Simulation summary

r2SCAN+rVV10 gives an M-phase (P21/c) Hf<sub>0.5</sub>Zr<sub>0.5</sub>O<sub>2</sub> (011) film with 8 layers of metal ions and vacuum on both sides (Hf and Zr in alternate planes, with 3 HCl taken up on each face per 38 Å² cell) (remark: not checked against measurements; some molecules are loosely bound and turn easily; sensitive to the arrangement of H; the k-mesh can miss a band edge) an ionisation energy I measured to the upper of the slab's two vacuum levels of 7.97 eV, an ionisation energy on the lower-vacuum-level side of 7.19 eV, a depth of the conduction band minimum below the higher of the two surface vacuum levels of 4.42 eV, a depth of the conduction band minimum below the lower of the two surface vacuum levels of 3.64 eV and a computed band gap (counting any surface states) of 3.55 eV.